{"formula": "Fm-3m BaF2(110) on R3c Ag3AsS3(11-20)", "xc": "r²SCAN+rVV10 with HSE06 band edges", "valence offset (film less substrate) [eV]": -4.22, "conduction offset (film less substrate) [eV]": 2.84}
{"formula": "interfacial Se occupying the Si site in the C54-TiSi2(111)/Si(001) contact", "case": "areal density 1.12 × 10¹⁴ cm⁻²", "xc": "HSE06", "remark": "an idealized interface; the same calculation in r2SCAN failed its lab check", "segregation energy (from the interior of Si) [eV]": -2.08, "segregation energy (from the interior of C54-TiSi2) [eV]": -0.71, "partition energy (inside C54-TiSi2 less inside Si) [eV]": -1.37, "shift of the electron barrier (doped less clean) [eV]": 0.01}
{"formula": "Zr2Rh on AlGaN2(10-10)", "xc": "r²SCAN", "interface energy [J/m²]": -0.85}
{"formula": "MgGeAs2(110) (I-42d)/CdGeAs2(110) (I-42d) heterojunction, lattice match 3", "xc": "r²SCAN+rVV10 with dielectric-dependent hybrid r²SCAN band edges", "remark": "this method missed its lab check", "valence offset (film less substrate) [eV]": -0.34, "conduction offset (film less substrate) [eV]": 0.89}
{"formula": "InGaSb2(100) (P-4m2) [zincblende (110)] covered by Ti2AlN(0001) (P6_3/mmc)", "xc": "r²SCAN+rVV10", "remark": "this method failed a lab check: work of separation", "work of separation [J/m²]": 2.69}
{"formula": "Fm-3m VN(100) on P21/c ZrO2(110)", "xc": "r²SCAN+rVV10", "shortest distance across [Å]": 1.97, "interface dipole [eV]": 0.43}
{"formula": "Ti5Si3 on Si(111), with segregated S", "xc": "r²SCAN", "interface energy [J/m²]": 0.14}
{"formula": "Y2O3(110) (Ia-3)/ZrS3(001) (P2_1/m) heterojunction", "xc": "r²SCAN+rVV10 with HSE06 band edges", "valence offset (film less substrate) [eV]": 0.58, "conduction offset (film less substrate) [eV]": 4.29}
{"formula": "film of Nb4N5 on GaN(10-10)", "xc": "r²SCAN", "interface energy [J/m²]": 1.68}
{"formula": "Ag(001)/Li3PO4(110) (lithiophosphate structure) interface", "xc": "r²SCAN+rVV10 with HSE06 band edges", "electron barrier [eV]": 4.61}
{"formula": "Ta(110)/La2O3(0001) (A-type sesquioxide structure) interface", "xc": "r²SCAN+rVV10", "spacing [Å]": 1.50}
{"formula": "V(110) on NiSi(011) (MnP structure)", "xc": "r²SCAN+rVV10", "remark": "this method failed its lab check", "work of separation [J/m²]": 4.16, "work of adhesion (at most twice the metal's surface energy) [J/m²]": 4.16, "contact angle [degrees]": 65}